DFT results

rMS-RPBEl predicts that a film, in (100) orientation, of strontium peroxide (thickness ≈ 10 Å, S substituted for the outermost O) has an electron affinity of 2.6 eV.
LDA+U gives dittmarite-type KH$_2$MnPO$_5$(100) surface (film 11.3 angstroms in thickness) (remark: not the ground state) an electron affinity of 2.1 eV.
HSE06 hybrid DFT predicts that Sr$_2$OTe(110) surface (Cmcm) (film 8.1 angstroms in thickness) has an electron affinity of 1.8 eV.
As measured, Sb2Se3 (Pnma) has an electron affinity of 4.15 eV. SOGGA gives antimony selenide(010) surface (P2$_1$/m) (film 4.0 angstroms in thickness) an electron affinity of 3.7 eV.
HISS gives TlInTiF$_6$(010) surface (Cm) (film 12.1 angstroms in thickness) an electron affinity of 3.3 eV.
r2SCAN meta-GGA predicts that a film, in (100) orientation, of Tl$_2$HSBr (ca. 12 Å thick, in the ordered crystal's own setting) has an electron affinity of 2.8 eV.
HSE06 hybrid DFT gives strontium nickelate(001) surface (Pnma) (film 10.7 angstroms in thickness) (remark: doubtful) an electron affinity of 6.4 eV.
DFT-LDA predicts that the (110) surface of Cs2RbScF6 (Fm-3m) (6.6 Å film) has an electron affinity of 1.1 eV.